formula & case & theory & result \\
\hline
first transition state in the aqueous cleavage of the Si-H bond of SiH3-H by F⁻ with NH4⁺ & 3 further explicit waters, etchant at 1 mol/L, its parts already together, associative path; at this point: Si-F forms & B3LYP-D4/C-PCM & Si-H distance (bond to the leaving group) 1.484 Å; magnitude of the imaginary frequency 94 cm-1; Si-F distance (forming bond) 2.167 Å; angle between the forming bond and the bond to the leaving group 81 degrees \\
the second intermediate in the aqueous cleavage of the Si-H bond of Si(SiH3)2F-H (a cluster model of silicon) by water (helped by H3PO4) & 3 further explicit waters, etchant at 1 mol/L, associative path; at this point: adduct & B3LYP-D4/C-PCM & Si-H distance (bond to the leaving group) 1.484 Å; Si-O distance (new bond) 2.041 Å; angle between the new bond and the bond to the leaving group 85 degrees \\
second intermediate in the aqueous cleavage of the Si-H bond of Si(OH)3-H by NH2O⁻ & 3 further explicit waters, etchant at 1 mol/L, associative path; at this point: with the bond broken and a new group on the center & B3LYP-D4/C-PCM & Si-H distance (bond to the leaving group) 4.169 Å \\
first transition state in the aqueous cleavage of the Si-H bond of SiH(GeH3)(OH)-H (a cluster model of SiGe) by HF & 3 further explicit waters, etchant at 1 mol/L, associative path; at this point: Si-F forms and 2 H transfers & B3LYP-D4/C-PCM & Si-H distance (bond to the leaving group) 1.482 Å; magnitude of the imaginary frequency 559 cm-1; Si-F distance (forming bond) 1.948 Å; angle between the forming bond and the bond to the leaving group 83 degrees \\
ligand redistribution RuH(O)F3(g) + SiH4(g) → RuH2(O)F2(g) + SiH3F(g) & - & ωB97X-D3(BJ) & Si-H distance (reacting bond in the second reactant) 1.48 Å; Si-H Mayer bond order (reacting bond in the second reactant) 0.96; Hirshfeld charge on the Si in the second reactant 0.29 e \\
the intermediate in the aqueous cleavage of the Si-H bond of Si-H on the dimer of a nine-atom cage cut from Si(100) and capped with H (a cluster model of silicon) by F⁻ & 3 further explicit waters, etchant at 1 mol/L, associative path; at this point: adduct & B3LYP-D4/C-PCM & Si-H distance (bond to the leaving group) 1.493 Å; Si-F distance (new bond) 1.930 Å; angle between the new bond and the bond to the leaving group 86 degrees \\
first intermediate in the aqueous cleavage of the Si-H bond of SiF3-H by NH2O⁻ & 3 further explicit waters, etchant at 1 mol/L, associative path; at this point: adduct & B3LYP-D4/C-PCM & Si-H distance (bond to the leaving group) 1.476 Å; Si-O distance (new bond) 1.689 Å; angle between the new bond and the bond to the leaving group 124 degrees \\
the first transition state in the aqueous oxidation of the Si-H bond of SiH2(GeH3)-H (a cluster model of SiGe) by H2O2 with NH3 & 3 further explicit waters, etchant at 1 mol/L, its parts already together, multistep oxidation; at this point: Si-O forms & B3LYP-D4/C-PCM & Si-H distance (bond to the leaving group) 1.484 Å; magnitude of the imaginary frequency 78 cm-1; Si-O distance (forming bond) 2.299 Å; angle between the forming bond and the bond to the leaving group 82 degrees \\
first intermediate in the aqueous cleavage of the Si-H bond of Si(OSiH3)2(SiH3)-H (a cluster model of silicon's native oxide) by OH⁻ with N(CH3)4⁺ & 3 further explicit waters, etchant at 1 mol/L, its parts already together, associative path; at this point: adduct & B3LYP-D4/C-PCM & Si-H distance (bond to the leaving group) 1.495 Å \\
first transition state in the aqueous cleavage of the Si-H bond of Si(SiH3)3-H (a cluster model of silicon) by water & 4 further explicit waters, in pure water, associative path; at this point: Si-O forms and 2 H transfers & B3LYP-D4/C-PCM & Si-H distance (bond to the leaving group) 1.496 Å; magnitude of the imaginary frequency 365 cm-1; Si-O distance (forming bond) 1.923 Å; angle between the forming bond and the bond to the leaving group 89 degrees \\
first transition state in the aqueous cleavage of the Si-H bond of SiH2(SiH3)-H (a cluster model of silicon) by HF2⁻ with NH4⁺ & 3 further explicit waters, etchant at 1 mol/L, its parts already together, associative path; at this point: Si-F forms and H transfer & B3LYP-D4/C-PCM & Si-H distance (bond to the leaving group) 1.488 Å; magnitude of the imaginary frequency 51 cm-1; Si-F distance (forming bond) 2.002 Å; angle between the forming bond and the bond to the leaving group 84 degrees \\
fourth intermediate in the aqueous cleavage of the Si-H bond of SiH(NH2)2-H (a cluster model of hydrogen-rich nitride or polysilazane) by water & 3 further explicit waters, in pure water, associative path; at this point: adduct & B3LYP-D4/C-PCM & Si-H distance (bond to the leaving group) 1.511 Å \\
the second intermediate in the aqueous cleavage of the Si-H bond of Si(OSiH3)(SiH3)2-H (a cluster model of silicon's native oxide) by HF with H3O⁺ & 3 further explicit waters, etchant at 1 mol/L, its parts already together, associative path; at this point: adduct & B3LYP-D4/C-PCM & Si-H distance (bond to the leaving group) 1.479 Å; Si-F distance (new bond) 2.012 Å; angle between the new bond and the bond to the leaving group 85 degrees \\
first transition state in the aqueous oxidation of the Si-H bond of Si(SiH3)F2-H (a cluster model of silicon) by H2O2 with F⁻ & 3 further explicit waters, etchant at 1 mol/L, its parts already together, multistep oxidation; at this point: Si-O forms and H transfer & B3LYP-D4/C-PCM & Si-H distance (bond to the leaving group) 1.472 Å; magnitude of the imaginary frequency 61 cm-1; Si-O distance (forming bond) 2.260 Å; angle between the forming bond and the bond to the leaving group 75 degrees \\
second transition state in the aqueous cleavage of the Si-H bond of SiH2(GeH3)-H (a cluster model of SiGe) by water (helped by NH3) & 3 further explicit waters, etchant at 1 mol/L, associative path; at this point: Si-H breaks and H transfer & B3LYP-D4/C-PCM & Si-H distance (bond to the leaving group) 1.914 Å; magnitude of the imaginary frequency 1128 cm-1 \\